* gaseous TeMe⁻, singlet, anion of: methyltellurium: ωB97X-D3(BJ) Te-C distance 2.172 Å
* gaseous TeMe: PBE0-D3(BJ) (remark: spin-orbit coupling is treated only roughly) Te-C distance (centre to ligand) 2.135 Å, intrinsic atomic orbital charge on the central Te 0.12 e, Bader charge on the central Te 0.19 e
* gaseous Te(tBu)2: PBE0-D3(BJ) Te-C distance (centre to ligand) 2.193 Å, intrinsic atomic orbital charge on the central Te 0.17 e, Bader charge on the central Te 0.31 e